Crystal & Case & Theory & Remark & Transition-state ν$_{imag}$ (lower bound) [cm-1] \\
\hline
α-cristobalite SiO$_2$(101) surface with 4.9 single silanol groups/nm² & reaction O-H* + Si(NMe2)4 → O-Si(NMe2)3* + HNMe2 (first ligand exchange), 1.63 nm² cell & r²SCAN+rVV10 & so low a frequency is only rough & 112 \\